Calculated properties

crystal  case  theory  remark  ¹⁷O C_Q [MHz]
non-crystalline InGaZnO4  O atom (bonded to 1 In, 1 Ga and 2 Zn; 3.27 Å from the defect) at interstitial H (charge -1; as H on metal; nearest metals Zn at 1.6 Å, Ga at 1.9 Å, Zn at 2.7 Å, Zn at 3.0 Å and Zn at 3.6 Å)  HSE06 on r2SCAN geometries  such values missed their lab check; a learned potential made the glass; usually not the lowest form at this charge  -3.05